Simulation summary

1. PtPbO4 [I4_1md]: DSH computed minimum direct band gap 2.607 eV
2. H-phase Ti<sub>2</sub>AlN, +2% uniaxial strain parallel to [1-100]: MACE-MPA-0 (machine-learned potential) lowest optical-branch frequency at the BZ center (negative for an imaginary mode) 100.1 cm⁻¹
3. orthorhombic AlB<sub>2</sub>P<sub>2</sub>As [Imm2], at p = 2.5 GPa: SevenNet-0 (machine-learned potential) (remark: doubtful: it relaxed to a cell whose proportions differ from the given one's by over 8%) volume 14.6 A^3/atom
4. hexagonal Pd<sub>2</sub>Ge [P-62m], (0001)-plane biaxial strain: -3%, cell clamped out of plane: r²SCAN (remark: without LO-TO splitting) ω<sub>max</sub>(Γ) 279 cm⁻¹